crystal  symmetry  system  theory  ionization potential [eV]
orthorhombic titanium orthosilicate(100) surface  Cmmm, orthorhombic  9.4 Å thick film  PBE  7.43
wolframite indium tantalate(001) surface  -  7.8 Å thick film  r2SCAN+rVV10  6.91